non-centrosymmetric Pca2_1 polymorph of bulk ZrO2, at zero stress / r²SCAN+rVV10 (remark: not checked against measurements) / edge a of its 12-atom cell: 5.269 Å / edge b of its 12-atom cell: 5.059 Å / edge c of its 12-atom cell: 5.081 Å
bulk wurtzite Al0.67Sc0.33N, ordered alloy with zigzag chains of the rarer cation, stress-free / r²SCAN+rVV10 (remark: not checked against measurements) / edge a of its 12-atom cell: 5.636 Å / edge b of its 12-atom cell: 5.657 Å / edge c of its 12-atom cell: 4.960 Å